Task: estimate the rev-vdW-DF2 result for the band of the bend of OH bonded to Si (mixed with the motion of the slab's own bonds; Si-O stretch of OH bonded to Si; the 3rd highest in wavenumber of 4 such; one mode per cell) at the reacting site before the step O-H* + SiMe2(NMe2)2 → O-SiMe(NMe2)2* + CH4 on amorphous SiO$_2$ slab bearing 4.1 OH per square nanometer of surface (1.5 nm² cell) (remark: not checked against measurements; one small patch, and a learned potential made the glass; less sure, as it couples to atoms that were held).
Answer: infrared intensity per cell for polarization perpendicular to the surface 62 km/mol

Task: estimate the GGA-PBEsol result for the band of the symmetric Ge-H stretch of GeH3 bonded to Si (2 modes per cell) at the reacting site after the step Ge2H6(g) → GeH3* + GeH3* (at the two atoms of one dimer (bare Si and bare Si)) on (001) face of silicon (2×1 structure, rest of the surface covered with H) (2.4 nm² cell) (remark: not checked against measurements; the product may have lower forms; rough, from few k-points).
Answer: IR band intensity per simulation cell (sum over both field directions parallel to the surface) 100 km/mol

Q: What does r2SCAN+rVV10 give for the band of the Hf-O stretch of OH bonded to two Hf (mixed with the skeletal bend at Hf bonded to three Br and three O; one mode per cell) at the reacting site after the step O-H* + HfBr4 → O-HfBr3* + HBr on hydroxylated ($\bar{1}$11)-oriented monoclinic HfO$_2$ surface with 2.3 × 10¹⁴ terminal and 2.3 × 10¹⁴ bridging OH per cm² (1.3 nm² cell) (remark: not checked against measurements; the product may have lower forms; less sure, as it couples to atoms that were held)?
A: The infrared intensity per cell for polarization perpendicular to the surface is 6.0 km/mol.

Task: estimate the GGA-PBEsol result for the band of the scissor of NH2 bonded to Si (3 modes per cell) at the reacting site before the step N-H* + Si(nPr)Cl3 → N-Si(nPr)Cl2* + HCl on β-Si3N4(0001) with 6.0 NH2 and 6.0 NH per nm² (1.5 nm² cell) (remark: not checked against measurements; rough, from few k-points).
Answer: IR band intensity per simulation cell (sum over both field directions parallel to the surface) 33 km/mol

Q: What does rev-vdW-DF2 give for the band of the wag of OH2 bonded to Al (the higher in wavenumber of 2 such; 2 modes per cell) on AlN(0001), with OH on three in four of the top Al atoms and H2O on the rest (1.0 nm² cell) (remark: not checked against measurements; the slab has an unscreened polarization field)?
A: The infrared intensity per cell for polarization perpendicular to the surface is 240 km/mol.

Task: estimate the r2SCAN+rVV10 result for the band of the antisymmetric C-H stretch of CH3 bonded to N (the higher in wavenumber of 2 such; 2 modes per cell) at the reacting site after the step O-H* + SiMe2(NMe2)2 → O-SiMe2(NMe2)* + HNMe2 on hydroxylated α-Al2O3(0001), with 15.3 bridging OH per nm² (1.4 nm² cell) (remark: not checked against measurements; the product may have lower forms).
Answer: infrared intensity per cell for polarization perpendicular to the surface 1.1 km/mol